DFT results

- diamond cubic Si (space group Fd-3m), Ni on Si's site, charge -1, 1 unpaired electron: r²SCAN (remark: rough, as its electronic state depends on the k-points; sensitive to a small gap between the defect's levels) radial force constant kr between Ni and each of its 2 nearest Si neighbours 7.8 eV/Å², spring constant for stretching between nickel and the 3rd to 4th closest silicon atoms 6.6 eV/Å²